DFT results

Crystal	Case	Method	Remark	Result
amorphous Ga-Zn mixed oxide with a molar Ga-to-Zn ratio of 1:5	O atom (bonded to 4 Zn; 3.37 Å from the defect) at an O vacancy holding one H (charge +1; as H on metal; the missing O was bonded to 4 Zn; nearest metals Zn at 1.8 Å, Zn at 1.9 Å, Zn at 1.9 Å, Zn at 2.7 Å and Ga at 3.8 Å)	HSE06 on r²SCAN geometries	such values missed their lab check; a learned potential made the glass	quadrupole coupling C_Q of ¹⁷O -2.97 MHz
InGaZnO4 (amorphous, low density, 4.75 g/cm³)	O atom (bonded to 2 In, 1 Ga and 1 Zn at 1.86 to 2.31 Å), defect-free, melt-quenched sample 5	r2SCAN	such values missed their lab check; a learned potential made the glass	quadrupole coupling C_Q of ¹⁷O -1.95 MHz; field-gradient asymmetry η 0.61
amorphous InGaZnO_x (In/Ga/Zn molar ratio 1/3/6)	O atom (neighbours Ga at 1.85 Å (which has 4 O), Zn at 1.93 Å (4 O), Zn at 1.96 Å (4 O); 2.81 Å from the defect) at interstitial H (charge -1; as H on metal; nearest metals Ga at 1.6 Å, Ga at 2.3 Å, Zn at 2.6 Å, Zn at 3.1 Å and Zn at 3.3 Å)	LAK on r²SCAN geometries	such values missed their lab check; a learned potential made the glass; usually not the lowest form at this charge	quadrupole coupling C_Q of ¹⁷O 2.71 MHz; field-gradient asymmetry η 0.21
amorphous InGaZnO_x (In/Ga/Zn molar ratio 2/1/1)	O atom (bonded to 2 In and 2 Zn; 3.79 Å from the defect) at an O vacancy holding one H (charge -1; as H on metal; the missing O was bonded to 2 In and 1 Ga; nearest metals Ga at 1.5 Å, In at 1.7 Å, In at 2.3 Å, Ga at 3.8 Å and In at 3.9 Å)	HSE06 on r²SCAN geometries	such values missed their lab check; a learned potential made the glass; metals trap two of the electrons, and in HSE06 such forms are almost never as stable as charge +1	quadrupole coupling C_Q of ¹⁷O 4.51 MHz
amorphous InGaZnO_x (In/Ga/Zn molar ratio 2/3/1)	O atom (bonded to 2 In and 1 Ga; 3.19 Å from the defect) at an O vacancy holding two H (charge +2; as one H on metal and a hydroxyl; the missing O was bonded to 1 In and 2 Ga; nearest metals Ga at 2.0 Å, In at 2.0 Å, Ga at 2.5 Å, Zn at 3.5 Å and Ga at 3.5 Å)	r2SCAN	such values missed their lab check; a learned potential made the glass	quadrupole coupling C_Q of ¹⁷O 5.11 MHz; field-gradient asymmetry η 0.23
amorphous InGaZnO_x (In/Ga/Zn molar ratio 1/1/4)	O atom (bonded to 1 Ga and 3 Zn at 1.82 to 2.01 Å), defect-free, melt-quenched sample 3	HSE06 on r²SCAN geometries	such values missed their lab check; a learned potential made the glass	quadrupole coupling C_Q of ¹⁷O -3.07 MHz
amorphous In-Zn mixed oxide with a molar In-to-Zn ratio of 2:1	O atom (bonded to 2 In and 1 Zn; 3.70 Å from the defect) at an O vacancy holding one H (charge -1; as H on metal; the missing O was bonded to 3 In; nearest metals In at 2.0 Å, In at 2.0 Å, In at 2.2 Å, In at 3.3 Å and In at 3.8 Å)	LAK on r²SCAN geometries	such values missed their lab check; a learned potential made the glass; the structure isn't a minimum in HSE06; it may ionize in a larger cell; metals trap two of the electrons, and in HSE06 such forms are almost never as stable as charge +1; includes a lasting rearrangement of the glass	quadrupole coupling C_Q of ¹⁷O 4.51 MHz
amorphous InGaZnO_x (In/Ga/Zn molar ratio 5/1/3)	O atom (bonded to 3 In; 3.31 Å from the defect) at an O vacancy holding one H (charge +1; as H on metal; the missing O was bonded to 3 In and 1 Zn; nearest metals In at 2.0 Å, In at 2.4 Å, In at 2.5 Å, Zn at 2.9 Å and In at 3.4 Å)	LAK on r²SCAN geometries	such values missed their lab check; a learned potential made the glass; the structure isn't a minimum in HSE06	quadrupole coupling C_Q of ¹⁷O 5.88 MHz
amorphous InGaZnO_x (In/Ga/Zn molar ratio 4/1/1)	O atom (bonded to 3 In and 1 Ga; to 4 In without the defect; 3.78 Å from the defect) at an O vacancy (charge +2; the missing O was bonded to 3 In and 1 Ga; nearest metals In at 2.2 Å, In at 2.3 Å, In at 2.4 Å, Ga at 2.4 Å and In at 3.1 Å)	HSE06 on r²SCAN geometries	such values missed their lab check; a learned potential made the glass	quadrupole coupling C_Q of ¹⁷O -2.42 MHz
amorphous InGaZnO_x (In/Ga/Zn molar ratio 1/1/2)	O atom (neighbours Zn at 1.98 Å (which has 4 O), In at 2.12 Å (4 O), In at 2.12 Å (6 O), In at 2.35 Å (5 O); 3.92 Å from the defect) at interstitial H (charge -1; as H on metal; nearest metals In at 1.8 Å, In at 1.9 Å, Zn at 2.2 Å, Zn at 2.9 Å and Zn at 3.2 Å)	LAK on r²SCAN geometries	such values missed their lab check; a learned potential made the glass; usually not the lowest form at this charge; includes a lasting rearrangement of the glass; the sign means little, as η is near 1	quadrupole coupling C_Q of ¹⁷O 2.41 MHz; field-gradient asymmetry η 1
amorphous InGaZnO_x (In/Ga/Zn molar ratio 4/2/3)	O atom (bonded to 1 In and 1 Ga; 3.89 Å from the defect) at an O vacancy (charge +2; the missing O was bonded to 2 In and 2 Ga; nearest metals Ga at 2.3 Å, In at 2.3 Å, Ga at 2.6 Å, In at 2.6 Å and In at 3.4 Å)	LAK on r²SCAN geometries	such values missed their lab check; a learned potential made the glass; the sign means little, as η is near 1	quadrupole coupling C_Q of ¹⁷O 4.87 MHz
amorphous InGaZnO_x (In/Ga/Zn molar ratio 3/1/2)	O atom (bonded to 1 In, 1 Ga and 1 Zn; 3.53 Å from the defect) at an O vacancy (charge +2; the missing O was bonded to 2 In and 1 Ga; nearest metals In at 2.2 Å, In at 2.5 Å, Ga at 3.0 Å, Ga at 3.1 Å and In at 3.3 Å)	r2SCAN	such values missed their lab check; a learned potential made the glass; includes a lasting rearrangement of the glass	quadrupole coupling C_Q of ¹⁷O 4.42 MHz; field-gradient asymmetry η 0.43
non-crystalline Ga2O3	O atom (bonded to 3 Ga; 2.54 Å from the defect) at an O vacancy holding two H (charge +2; as one H on metal and a hydroxyl; the missing O was bonded to 3 Ga; nearest metals Ga at 1.8 Å, Ga at 1.9 Å, Ga at 2.2 Å, Ga at 2.8 Å and Ga at 2.9 Å)	LAK on r²SCAN geometries	such values missed their lab check; a learned potential made the glass	quadrupole coupling C_Q of ¹⁷O 6.18 MHz
amorphous In-Ga-Zn oxide (In:Ga:Zn = 2:1:3)	O atom (bonded to 1 In, 1 Ga and 1 Zn at 1.84 to 2.14 Å), defect-free, quenched sample 1	r2SCAN	such values missed their lab check; a learned potential made the glass	quadrupole coupling C_Q of ¹⁷O 4.73 MHz; field-gradient asymmetry η 0.80
amorphous In-Zn oxide (In:Zn = 1:3)	O atom (neighbours Zn at 1.94 Å (which has 4 O), In at 2.03 Å (5 O), Zn at 2.06 Å (4 O), Zn at 2.09 Å (6 O); 2.53 Å from the defect) at interstitial H (charge -1; as H on metal; nearest metals Zn at 1.7 Å, Zn at 1.7 Å, Zn at 2.9 Å, In at 2.9 Å and Zn at 3.1 Å)	HSE06 on r²SCAN geometries	such values missed their lab check; a learned potential made the glass; usually not the lowest form at this charge	quadrupole coupling C_Q of ¹⁷O -3.24 MHz; field-gradient asymmetry η 0.77
amorphous InGaZnO_x (In/Ga/Zn molar ratio 2/2/1)	O atom (bonded to 2 Ga and 1 Zn at 1.80 to 1.96 Å), defect-free, melt-quenched sample 8	r2SCAN	such values missed their lab check; a learned potential made the glass	quadrupole coupling C_Q of ¹⁷O 5.58 MHz; field-gradient asymmetry η 0.55